{"formula": "Mo2Se2STe", "case": "nanosheet", "xc": "LAK", "remark": "doubtful: it includes the strain energy of another functional's geometry", "mixing enthalpy ΔH_mix with respect to Mo2S3Te and Mo2Se3Te in the same 2D structure [meV/atom]": 1.493}